Computed values

OsAl [Pm-3m], Arᵢ defect, Ar partial pressure 1 bar, compound phases not considered by PBEsol on rescaled r2SCAN geometries (remark: not checked against measurements; the small cell strains the interstitial, raising its energy) -> log₁₀ c_eq (dissolved Ar atoms per host atom, T = 100 °C) -168.8, log₁₀ c_eq (dissolved Ar atoms per host atom, T = 400 °C) -96.4, log₁₀ c_eq (dissolved Ar atoms per host atom, T = 800 °C) -62.8